## As1 Bi3 Se2 in C2/c, No. 15
r²SCAN+rVV10 results
average volume per atom: 27 A^3/atom

## B2 Ca1 Mn1 O5 in P2<sub>1</sub>/c, No. 14
r²SCAN+U results
electron effective mass m*: 0.55 m_e

## C2 Nb1 Sc2 in R-3m, No. 166
r²SCAN results
mean imaginary part of the interband dielectric function from 800 to 2500 nm: 18

## PbPu2O6 in C2/m
HSE results
calculated bandgap: 3.0 eV